DFT-r2SCAN gives GaInN2 in R3m a length of lattice vector a of 3.359 Å and a unit cell dimension c of 16.59 Å.

DFT-PBE predicts that a (010)-oriented PdTiSi2 surface in P2_1/m (t_film = 5.3 Å) has a mean distance to the closest neighbouring atom of 2.445 Å, a slab thickness d between the centres of the outermost atoms of 4.115 Å and a minimum interatomic distance of 2.356 Å.

DFT-r2SCAN predicts that the Cu_Ni defect (next to 4 Mn and 8 Ni) in Ni5PtMn2 in P4/mmm (with 10% copper) has an electronic DOS in a window of about ±0.4 eV centered on the Fermi energy of 0.629 states/eV per atom, a spin polarisation near the Fermi level of -30.67 %, a net spin magnetization integrated over the cell of 21.34 μ_B and a maximum local spin moment of 3.758 μ_B.

rSCAN gives a (110)-oriented diamond cubic Si surface in Fd-3m (5.8-Å-thick slab passivated with hydrogen) a CBM depth below vacuum of 3.3 eV.

PBE+D3(BJ) gives Sc substituting for Ti in 1T-TiS2 in P-3m1 (under +3% of biaxial strain in the (0001) plane, 25% Sc) a length of lattice vector a of 3.458 Å, a unit cell dimension c of 5.436 Å, a mean dopant-site bond length (CN = 6) of 2.515 Å and a relative change in volume per atom of -0.222 %.

HSE03 gives a (100)-oriented SnTiO4 surface in I-4m2 (t_film = 5.7 Å) an E_vac − E_VBM of 7.3 eV.

DFT-HSE06 predicts that a (11-20) thin film of As (~10 Å thick, outermost As replaced by P) (remark: doubtful) has an E_vac − EF of 5.1 eV.

DFT-r2SCAN gives In6AsP2Sb3 in P31m an atomic volume of 31 A^3/atom.

DFT-r2SCAN predicts that the V_Au (q = 0) defect in Au2Ba in P6/mmm (cell size N_atoms = 36) has an electronic DOS in a window of about ±0.4 eV centered on the Fermi energy of 0.310 states/eV per atom.

DFT-PBEsol predicts that an isolated sheet of Al2TeSe has a length of lattice vector a of 3.896 Å and a separation of the outermost nuclei along the surface normal of 5.026 Å.

DFT-PBEsol predicts that Sn3In3Au3Pd5Cd in P31m (distant dopant pair) (remark: doubtful: the cell, or its vacuum, may be too small for this result) has a defect–defect interaction energy (negative if attractive) of 0.122 eV.

DFT-PBE gives Al2NiCo in Imm2 an electronic DOS in a window of about ±0.4 eV centered on the Fermi energy of 0.550 states/eV per atom, a spin polarisation near the Fermi level of -1.02 % and a maximum local spin moment of 0.471 μ_B.

DFT (LDA) gives the V_B (q = 0) defect (next to 2 B and 1 C) in CsB3C5 in Amm2 (cell size N_atoms = 36) an electronic DOS in a window of about ±0.4 eV centered on the Fermi energy of 0.169 states/eV per atom.

PBEsol+D3(BJ) predicts that an isolated sheet of 4H-SnS2 (4L) (remark: doubtful) has an E_vac − E_VBM of 6.6 eV. Experimentally, SnS2 (P-3m1) has an ionisation energy of 6.44 eV (single crystal, 300 K, slight surface contamination, possible band bending, XPS).

DFT-PBE predicts that a (100)-oriented CuZrSiAs surface in P4/nmm (t_film = 3.6 Å) (remark: doubtful: it includes the strain energy of another functional's geometry) has a surface energy σ of 1.4 J m⁻².

DFT-PBEsol gives In4AlGaP4As2 in C222 a B0 of 68 GPa.

DFT-PBE predicts that a (10-10)-oriented hcp Zn surface in P6_3/mmc (t_film = 13.8 Å) has a mean distance to the closest neighbouring atom of 2.656 Å, a slab thickness d between the centres of the outermost atoms of 12.04 Å and a minimum interatomic distance of 2.656 Å.

MACE-MPA-0 (machine-learned potential) predicts that the V_Te (q = 0) defect (next to 3 Bi and 3 Ge) in a sheet of GeBi2Te4 (in-plane strain εxx = εyy = +3%, 28 atoms per cell, elemental reference states) has an E_form of 1.6 eV.

DFT (LDA) predicts that the Sb_Te defect (site 1 of 3) in PtSeTe in Cm (on 1 of 9 sublattice sites) (remark: doubtful: it includes the strain energy of another functional's geometry) has a ΔE_sub of 0.0 eV.

DFT-PBEsol gives bcc In (remark: doubtful) an electronic DOS in a window of about ±0.4 eV centered on the Fermi energy of 0.565 states/eV per atom.

DFT-PBE predicts that the Nb_Ta defect in AlRu2Ta in P4/mmm (on 1 of 8 sublattice sites) has an electronic DOS in a window of about ±0.4 eV centered on the Fermi energy of 0.263 states/eV per atom.

RPBE gives a (110)-oriented Ni2RuSi6 surface in Immm (t_film = 12.7 Å) (remark: doubtful: it includes the strain energy of another functional's geometry) a surface energy σ of 1.1 J m⁻².

DFT-PBEsol predicts that a (001)-oriented α-Ge surface (4.3-Å-thick slab passivated with hydrogen) has a calculated minimum direct band gap of 2.091 eV.

DFT-PBEsol predicts that a (001) thin film of HfO2 (~10 Å thick, outermost O replaced by S) has a mean distance to the closest neighbouring atom of 2.114 Å, a separation of the outermost nuclei along the surface normal of 10.49 Å and a first-neighbor distance from a substitutional site to the film's host atoms of 2.398 Å.